First-principles data

Crystal	Case	Theory	Ru-C bond length (avg.) [angstrom]	Shortest intermolecular d(H···H) [angstrom]	min. intermol. C-H dist. [angstrom]	Shortest intermolecular d(C···C) [angstrom]
solid-phase Ru(C11H16N)2	molecular crystal, space group P21212, 2 formula units per primitive cell, hypothetical packing copied from the Fe analogue	rev-vdW-DF2	2.199	2.16	2.81	3.42
solid Ru(C18H30)(cod) (C18H30 has SMILES CCc1c(CC)c(CC)c(CC)c(CC)c1CC)	molecular crystal, space group P-1, 2 formula units per primitive cell	rev-vdW-DF2	2.218	2.07	2.75	3.54